Computed values

- ScMo5 (C2/m): vdW-DF3-opt2 DOS near E_F (about ±0.2 eV) 0.697 states/eV per atom